Formula, Case, Method, Q_Bader of Mo (ground state) [e], "Bader charge on Mo in the core-hole state, including the charge of the hole [e]"
"Mo(110), with half a layer of O in threefold hollows (2×1)", "surface Mo atom (bonded to O and 9 Mo, and to N of the adsorbate; 1.1 Å below the adsorbate-free surface's top heavy atom) beside adsorbed atomic N, coverage 0.89 per nm²", r2SCAN on r2SCAN+rVV10 geometries, 0.75, 0.30